DFT results

Compound, Symmetry, System, Method, Remark, Result
gaseous AlMe2(OPh), -, name: dimethyl(phenoxo)aluminium, ωB97M-V//ωB97X-D3(BJ), not checked against measurements, ionization energy without geometry relaxation 8.22 eV; adiabatic IP 7.77 eV; AEA 0.12 eV; E(neutral) − E(anion) at the anion's equilibrium geometry 1.07 eV
hexagonal VSi₂, "P6₂22, #180", F dopant on a Si site (F_Si), DFT (r2SCAN), another form has nearly the same energy, relaxation volume in a 243-site supercell 2.4 Å³; separation between the defect atom and its nearest V neighbour 2.08 Å; off-centre displacement of the F defect atom from its site 0.55 Å; Bader charge of the F defect atom -0.79 e
elementary step AlCl* → Al* + Cl* on the Al-terminated (110) surface of Al₃Ta, -, -, harmonic transition-state theory on rev-vdW-DF2, this method missed its lab check on barriers; the saddle is mainly another motion than the bond's breaking, "decadic logarithm of the forward rate coefficient in s⁻¹ at 200 °C 11.1; decadic logarithm of the forward rate coefficient in s⁻¹ at 300 °C 11.4; decadic logarithm of the forward rate coefficient in s⁻¹ at 400 °C 11.6; log₁₀(k_−1/s⁻¹), reverse step, per site with θ = 1 for each reacting adsorbate, T = 300 °C 8.9; log10 of the reaction probability per incident gas molecule at 300 °C 0.0"
t-phase Hf₀.₅Zr₀.₅O₂ (P42/nmc) with 18.8% Y (cation-site basis) and 4.69% compensating O vacancies (O-site basis), -, "fully relaxed, single Hf₁₃Zr₁₃Y₆O₆₁ SQS", DFT-PBEsol, "not checked against measurements; the tetragonal cell is distorted, and is tetragonal only on average; nearer to cubic than to tetragonal", calculated Eg (counting any defect levels) 3.92 eV
cleavage of adsorbed SiHCl₂ into adsorbed SiHCl and one Cl adatom on the Si-terminated (021) face of TiSi₂ in the C49 structure (lattice constants ordered a < c < b), -, -, r2SCAN+rVV10//rev-vdW-DF2, not checked against measurements, "surface reaction energy ΔE, each adsorbate in its own cell -0.54 eV"
gas-phase reaction BiMe2(NEt2) → BiMe2 + NEt2, -, -, r2SCAN-D4//PBE0-D3(BJ), not checked against measurements, bond dissociation enthalpy at 298 K 153.8 kJ/mol
bare m-HfO₂(1̄11) surface, -, "surface Hf atom (bonded to 6 O, and to Cl of the adsorbate; 1.3 Å below the adsorbate-free surface's top heavy atom; one of 2 alike) beside reacted Cl2 (split into Cl (on O) and Cl (on Hf)), adsorbed at a surface density of 0.76 × 10¹⁴ per cm²", r2SCAN on r2SCAN+rVV10 geometries, other products may be lower, ground-state q_Bader(Hf) 2.62 e; Bader charge of Hf with the core hole (hole charge included) 2.74 e; difference between the highest and lowest initial-state Hf 4f7/2 shifts of like atoms 0.23 eV
"SiMeCl3 adsorbed on Si(100)-(2×1), with one OH and one H on each dimer, and every OH on the same side of the row", -, "coverage 0.85 × 10¹⁴ cm⁻², molecular state", ωB97M-V//r2SCAN+rVV10, not checked against measurements; the clean slab may have lower forms, "adsorption energy, negative when adsorption is favourable -0.47 eV"
dissociative electron capture by Si(NH₂)₄ in the gas phase giving Si(NH₂)₃ + NH₂⁻, -, -, CCSD(T)//ωB97X-D3(BJ), not checked against measurements, minimum energy thermochemically required for the reaction at 0 K 4.16 eV
SiH2I2 adsorbed on Si-terminated ZrSi2(021) (axes c < a < b), -, -, optB88-vdW//rev-vdW-DF2, "the same calculation in rev-vdW-DF2 missed its lab check on binding energies; some starts fell apart, so it may be short-lived", "ΔG_ads (harmonic approximation, 200 °C, 10 Pa) 0.55 eV; ΔG_ads (harmonic approximation, 300 °C, 10 Pa) 0.80 eV; ΔG_ads (harmonic approximation, 400 °C, 10 Pa) 1.05 eV"
wurtzite-phase ZnO(0001) ALD starting surface with 5.6 bridging hydroxyls (OH) per nm², -, "reaction O-H* + ZnMe2 → O-ZnMe* + CH4 (first ligand exchange), periodic surface cell, 1.08 nm²", RPBE//r2SCAN+rVV10, not checked against measurements; the polar slab has an unscreened field, "adsorption energy of the reactant before it reacts (negative values mean binding) 0.26 eV; energy of the separated products relative to the separated reactants -0.99 eV; reaction energy from separated reactants to adsorbed products, before desorption -0.81 eV; desorption energy E_des (gaseous product) -0.18 eV"
low-density amorphous InGaZnO₄ (4.75 g/cm³), -, "O atom (bonded to 1 In and 2 Ga; 2.63 Å from the defect) at an O vacancy (charge 0; the missing O was bonded to 1 In, 2 Ga and 1 Zn; nearest metals Ga at 1.6 Å, In at 2.1 Å, Ga at 2.2 Å, Zn at 2.5 Å and Ga at 2.9 Å)", HSE06 on r2SCAN geometries, such values missed their lab check; a learned potential made the glass, NQCC C_Q for ¹⁷O 5.53 MHz
amorphous SiO₂ with 4.1 OH/nm², -, "reaction O-[C5H15N2Si]* + HfCl4 → O-HfCl3* + [C5H15N2Si]Cl at a full inhibitor layer of tris(dimethylamino)(methyl)silane (bound by SiMe(NMe2)3 + H* → SiC5H15N2* + C2H7N; 1.4 per nm²), less one molecule per cell,, 10 Pa gas pressure, 1.45 nm² cell", transition-state theory on HSE06-D3(BJ)//r2SCAN+rVV10, not checked against measurements; one patch of a glass that a learned potential made; the slab has a lower form; with estimated vibrations, base-10 logarithm of the unimolecular rate constant from the adsorbed state in s⁻¹ at 250 °C -5.8
bare Cu(111), -, 0.66 nm² cell, rev-vdW-DF2//r2SCAN+rVV10, -, work function Φ 5.06 eV
beryllium-doped wurtzite ZnO (4.17% of cation sites), -, "fully relaxed, one Zn₄₆Be₂O₄₈ SQS, uniform switching through the layered hexagonal (P6_3/mmc) structure", r2SCAN+rVV10, this method missed its lab check; real films switch at far lower fields, "theoretical intrinsic coercivity from the steepest slope of the polarization-reversal path, forward 20.3 MV/cm; intrinsic Ec from the steepest slope of the path (backward) 20.3 MV/cm"
non-crystalline In–Ga–Zn oxide with [In]:[Ga]:[Zn] = 5:1:3, -, "Zn atom (bonded to 4 O; 3.81 Å from the defect) at interstitial H (charge +1; as a hydroxyl; nearest metals Zn at 2.3 Å, Zn at 2.6 Å, In at 2.6 Å, In at 2.6 Å and Ga at 2.8 Å)", LAK on r2SCAN geometries, such values missed their lab check; a learned potential made the glass, ⁶⁷Zn C_Q -18.0 MHz